Calculated properties

Task: estimate the GGA-PBEsol result for K2Tl2SeS3 (Fmm2).
Answer: E_f -0.64 eV atom⁻¹

Task: estimate the G0W0+BSE result for GeZr2TiO8 (Cmm2) (in the unit cell of HfZr2TiO8).
Answer: EB of the lowest-lying direct exciton 0.553 eV and n at 589 nm including e–h interaction 2.226

Task: estimate the r2SCAN meta-GGA result for Ra2SrHf2O7 (I4/mmm) (remark: doubtful: two programs disagree under PBEsol).
Answer: hole effective mass mh* harmonically averaged over directions 1.710 mₑ

Task: estimate the HISS result for PbSi4C2Ge3 (Imm2).
Answer: density of states within about 0.2 eV of the Fermi energy 0.100 states/eV per atom